Simulation summary

crystal	symmetry	theory	remark	heat of formation [eV per atom]
Al2Pt3Ni2Nb	P3m1	PBEsol	-	-0.6
PbRhSrBa	R3m	r2SCAN-L	doubtful: it includes the strain energy of another functional's geometry	-0.3
SnNb15	Pm-3m	MACE-MPA-0 (machine-learned potential)	-	0.0
Mg5Hg2S4Se3	R3m	HSE06	-	-1.1
VTaO4	Pmn21	PBEsol	-	-2.7
CaSb4	P21/c	LDA	doubtful: it includes the strain energy of another functional's geometry	-0.2
Mn2Rh5Cu	I4/mmm	mBEEF	not the ground state; doubtful: it includes the strain energy of another functional's geometry	-0.2
PbZrTi2O7	P21/m	HSE06	doubtful: two programs disagree under PBEsol	-3.0
AuPd3Zr4	Pm	r2SCAN	-	-0.7
Li2TlGaSe4	Aem2	LDA	doubtful: it includes the strain energy of another functional's geometry	-0.7
TiIrCu4	F-43m	r2SCAN	-	-0.2
Cd2Pd5Ni	I4/mmm	r2SCAN	-	-0.2
Ho2NdNiAl11	Imm2	PBE	-	-0.3
NiBa2I	P21/m	PET-OMat-S (machine-learned potential)	-	-0.7
ZnSnO3	R-3c	HSE06	-	-1.6
MgSbTe2I	C2/m	r2SCAN+D3(BJ)	doubtful: it includes the strain energy of another functional's geometry	-0.7